Simulation summary

Q: What does r2SCAN+SOC give for monoclinic Ir3Rh3Pt2Al8 (C2/m) (remark: doubtful: it includes the strain energy of another functional's geometry)?
A: The total energy minus that of the Fmm2 configuration in which 57% of pairs are unlike is -5.415 meV per atom.